DFT results

formula  space group  method  strongest Raman line efficiency [×10⁻⁹ per cm per sr]  total Raman efficiency [×10⁻⁹ per cm per sr]
MgAl$_{2}$SiN$_{4}$  I$\bar{4}$2m  r2SCAN  7.7  41
zinc blende AlN  -  r2SCAN  45  45